DFT results

When the reaction Mo(NH2)Br4* → Mo(NH)Br4* + H* on Mo/N-terminated β-Mo2N(001) is calculated with harmonic transition-state theory on r2SCAN+rVV10//rev-vdW-DF2 (remark: the same calculation in rev-vdW-DF2 missed its lab check on barriers; may include the slab's own magnetism), the lg(k<sub>fwd</sub>/s⁻¹) at 200 °C is -2.5, the lg(k<sub>fwd</sub>/s⁻¹) at 300 °C is 0.2 and the lg(k<sub>fwd</sub>/s⁻¹) at 400 °C is 2.2.
When interstitial H in C in Fd-3m (charge 0, spin 1/2, about D3d symmetry) is calculated with DD-PBE0 on HSE06 geometries, the total spin-up minus spin-down population of the C atoms is 0.89 electrons and the total spin-up minus spin-down population of the H atoms is 0.11 electrons.
When the reaction SiH3F* → SiH2F* + H* on Si-terminated NiSi2(111) is calculated with optB88-vdW//rev-vdW-DF2 (remark: the same calculation in rev-vdW-DF2 missed its lab check), the reaction barrier measured from the adsorbed reactant is 0.81 eV and the E<sub>a</sub>,app (from the gas-phase reactant) is 0.51 eV.
When oxygen interstitial defect in a-In-Zn-O, In/Zn = 2/1 (at the position where it settles into a peroxide moiety at charge 0, one O bridging In atoms at 2.17 and 2.18 Å, the other bridging In atoms at 2.14 and 2.26 Å) is calculated with r2SCAN (remark: a learned potential made the glass; not checked against measurements, and a related check on crystals missed; the RPA puts such levels lower in energy; one site in one model), the transition level (0/−2) below E<sub>c</sub> is 0.45 eV.
When the gas-phase reaction SiH3N(CH3)2 → SiHN(CH3)2 + H2 is calculated with PBE0-D3(BJ) (remark: not checked against measurements), the heat of reaction, ΔH, at 298 K is 156.1 kJ/mol and the reaction entropy ΔS at T = 298 K and p = 1 bar is 110 J/(mol K).
When the etch step *In + *OH + HBr(g) → *In-Br + H2O(g) (HBr turning OH into H2O, with its Br going to In; once the site has reacted with 1 HBr) on bare amorphous InGaZnO4 (1.16 nm² cell) is calculated with transition-state theory on rev-vdW-DF2//r2SCAN+rVV10 (remark: not checked against measurements; one patch of a glass that a learned potential made; the reference surface relaxed to a lower form), the log10 of the rate in s⁻¹ at which a free site reacts over the barrier with the gas at 1 Torr, 600 °C is 3.8, the log10 of the kinetic constant in s⁻¹ for the adsorbed molecule passing over the barrier at 25 °C is 7.0, the log10 of the kinetic constant in s⁻¹ for the adsorbed molecule passing over the barrier at 250 °C is 9.3 and the log10 of the kinetic constant in s⁻¹ for the adsorbed molecule passing over the barrier at 600 °C is 10.5.
We ran LDA on a perovskite cell of 4 SrTiO<sub>3</sub> units with 3 of its strontium atoms replaced by barium (lowest arrangement found, (110) film at -2% biaxial strain, space group Pmm2) (remark: not checked against measurements; for one orientation of the dopants) and found that its calculated band-gap energy is 1.88 eV.
When dissociative electron attachment to gas-phase InClI yielding InI⁻ + Cl is calculated with r2SCAN-D4//ωB97X-D3(BJ) (remark: not checked against measurements), the thermodynamic threshold (T = 0 K) is 1.44 eV.
When rutile TiO2 with 1 Al for Ti and 1 V for Ti in 16 formula units (lowest arrangement found, stress-free, space group Cm, the ideal rutile cell's axes a ≤ b, single domain at 0 K and fixed strain) is calculated with PBEsol (remark: the same calculation in r2SCAN+rVV10 missed its lab check; the cell is polar, so this may be a frozen ferroelectric's response; undoped rutile TiO2 comes out much too soft), the dielectric constant along c between fields of ±1 MV/cm is 220, the change in c-axis polarization on applying 1 MV/cm along c with the stiffer polarity is 17.80 μC cm⁻², the stored energy density U for a 1 MV/cm field in the less polarizable sense of the c axis is 7.21 J/cm³, the ΔP<sub>c</sub> at 1 MV/cm (E ∥ c, softer sense) is 20.97 μC cm⁻² and the electrostatic energy density stored under a field of 1 MV/cm applied in the softer sense of the c axis is 8.74 J/cm³.
When the reaction CH3C(O)NCH2* + O* → CH3C(O)NCH* + OH* on Co(0001) is calculated with rev-vdW-DF2, the C-H bond length in the transition state (breaking bond) is 1.46 Å, the H-O bond length in the transition state (forming bond) is 1.24 Å, the ν‡ (magnitude of the imaginary frequency, fixed slab) is 1500 cm^-1, the net adsorbate charge at the transition state from Bader analysis is -1.48 e and the E<sub>ZPE</sub>(TS) − E<sub>ZPE</sub>(IS) is -0.15 eV.
We ran rev-vdW-DF2 on the reaction star-C4* → CCC* + C* on Al/Co-terminated CoAl(110) (star-C4: three bare carbon atoms around a fourth) and found that its length of the breaking C-C bond at the TS is 2.01 Å, its ν‡ (magnitude of the imaginary frequency, fixed slab) is 416 cm^-1, its net adsorbate charge at the transition state from Bader analysis is -2.83 e and its E<sub>ZPE</sub>(TS) − E<sub>ZPE</sub>(IS) is -0.05 eV.
We ran PBEsol on HSE06 geometries on substitutional B adjacent to substitutional Pt in diamond cubic Si in Fd-3m, no. 227 (charge 0, spin 1/2, about C3v symmetry, nucleus: Si with 4 Si at 2.36 to 2.37 Å, 5.77 Å from the atom with the most spin, mean of 3 alike) and found that its site spin magnetisation (Voronoi-cell integration) is 0.011 electrons.